YZrNi4Al2 (P-6m2) / DFT (r2SCAN) / density ρ: 6.319 g/cc / average nearest-neighbour interatomic distance: 2.519 Å / lattice parameter a: 4.096 Å / length of lattice vector c: 8.478 Å / ⟨d_NN⟩ (Y site, 8-fold coordination): 2.877 Å
ZrTaSi (Imma) / DFT (r2SCAN) / density ρ: 9.322 g/cc / average nearest-neighbour interatomic distance: 2.808 Å / lattice parameter a: 5.310 Å / b lattice parameter: 5.377 Å / length of lattice vector c: 7.493 Å / ⟨d_NN⟩ (Si site, 6-fold coordination): 2.659 Å
ZrRuFePb (F-43m) / DFT (r2SCAN) / density ρ: 11.45 g/cc / average nearest-neighbour interatomic distance: 2.778 Å / lattice parameter a: 6.416 Å / ⟨d_NN⟩ (Pb site, 8-fold coordination): 2.778 Å
MoAgNi2 (I-4m2) / DFT (r2SCAN) / density ρ: 10.10 g/cc / average nearest-neighbour interatomic distance: 2.569 Å / lattice parameter a: 3.633 Å / length of lattice vector c: 8.001 Å / ⟨d_NN⟩ (Ag site, 12-fold coordination): 2.658 Å
Mo4SnPb3O16 (R3) / hybrid DFT (HSE06) / density ρ: 5.438 g/cc / average nearest-neighbour interatomic distance: 1.841 Å / lattice parameter a: 10.68 Å / length of lattice vector c: 12.79 Å / average distance from Sn to its 3 nearest neighbors: 2.158 Å / average distance from Pb to its 3 nearest neighbors: 2.335 Å
ScPt2Ga (P6_3/mmc) / DFT (r2SCAN) / density ρ: 12.29 g/cc / average nearest-neighbour interatomic distance: 2.642 Å / lattice parameter a: 4.263 Å / length of lattice vector c: 8.670 Å / ⟨d_NN⟩ (Ga site, 6-fold coordination): 2.580 Å
dolomite CaMgC2O6 (R-3) / hybrid DFT (HSE06) / density ρ: 2.850 g/cc / average nearest-neighbour interatomic distance: 1.471 Å / lattice parameter a: 4.809 Å / length of lattice vector c: 16.09 Å / ⟨d_NN⟩ (Ca site, 6-fold coordination): 2.389 Å [experiment: density 2.85 g/cm³ (dolomite, specific gravity), a = 4.808, c = 16.01 Å (dolomite, hexagonal axes)]
Ca2RuN2 (I4/mmm) / DFT (r2SCAN) / density ρ: 4.351 g/cc / average nearest-neighbour interatomic distance: 2.088 Å / lattice parameter a: 3.615 Å / length of lattice vector c: 12.22 Å / ⟨d_NN⟩ (Ru site, 2-fold coordination): 1.828 Å
BeCdGe2P4 (I-4) / DFT (r2SCAN) / density ρ: 4.077 g/cc / average nearest-neighbour interatomic distance: 2.285 Å / lattice parameter a: 5.444 Å / length of lattice vector c: 10.74 Å / average distance from Cd to its 4 nearest neighbors: 2.505 Å / average distance from Be to its 4 nearest neighbors: 2.219 Å
Pd9In2Sn (P-3m1) / DFT (r2SCAN) / density ρ: 11.30 g/cc / average nearest-neighbour interatomic distance: 2.819 Å / lattice parameter a: 5.656 Å / length of lattice vector c: 6.928 Å / average distance from Sn to its 12 nearest neighbors: 2.823 Å / average distance from In to its 12 nearest neighbors: 2.831 Å
Mo2RhC (P63/mmc) / DFT (r2SCAN) / density ρ: 9.841 g/cc / average nearest-neighbour interatomic distance: 2.256 Å / lattice parameter a: 3.012 Å / length of lattice vector c: 13.18 Å / ⟨d_NN⟩ (Mo site, 3-fold coordination): 2.090 Å
Ti4WRu (P4/mmm) / DFT (r2SCAN) / density ρ: 8.323 g/cc / average nearest-neighbour interatomic distance: 2.676 Å / lattice parameter a: 3.141 Å / length of lattice vector c: 9.637 Å / ⟨d_NN⟩ (Ti site, 14-fold coordination): 2.935 Å
Hf2ZrSe6 (Cm) / DFT (r2SCAN) / density ρ: 6.598 g/cc / average nearest-neighbour interatomic distance: 2.645 Å / lattice parameter a: 19.70 Å / b lattice parameter: 3.814 Å / length of lattice vector c: 6.176 Å / lattice angle β of the conventional cell: 90.69 °
BeZnHgTe3 (Cc) / hybrid DFT (HSE06) / density ρ: 6.434 g/cc / average nearest-neighbour interatomic distance: 2.544 Å / lattice parameter a: 7.429 Å / b lattice parameter: 13.02 Å / length of lattice vector c: 7.397 Å / lattice angle β of the conventional cell: 108.4 °
Ta3NbNi2 (Fmm2) / DFT (r2SCAN) / density ρ: 13.46 g/cc / average nearest-neighbour interatomic distance: 2.559 Å / lattice parameter a: 4.846 Å / b lattice parameter: 8.795 Å / length of lattice vector c: 8.720 Å / average distance from Ta to its 15 nearest neighbors: 2.984 Å
ScPd2Si2 (I4/mmm) / DFT (r2SCAN) / density ρ: 6.518 g/cc / average nearest-neighbour interatomic distance: 2.482 Å / lattice parameter a: 3.990 Å / length of lattice vector c: 10.05 Å / ⟨d_NN⟩ (Pd site, 4-fold coordination): 2.427 Å